Simulation summary

Task: estimate the DFT (PBEsol) result for the (10-10) trigonal TiMoN2 surface (P-3m1, No. 164) (slab thickness = 9.8 Å).
Answer: surface energy 2.22 J/m2

Q: What does revPBE+D3(BJ) give for the (110) surface of fluorite-type LuH2 (Fm-3m) (3.5 Å film) (remark: doubtful: it includes the strain energy of another functional's geometry)?
A: The surface energy is 1.58 J/m2.

Q: What does r2SCAN+D3(BJ) give for the (11-20) CuPt-ordered In2AsSb surface (R3m, No. 160) (slab thickness = 4.5 Å) (remark: doubtful: it includes the strain energy of another functional's geometry)?
A: The surface energy is 0.49 J/m2.

Task: estimate the DFT (PBEsol) result for the (0001) surface of sapphire (Al2O3) (slab thickness = 4.3 Å).
Answer: surface energy 1.89 J/m2
Measurements on Al2O3 (R-3c) find a mean surface energy of 1 J/m² (from equilibrium with liquid nickel, sessile drop).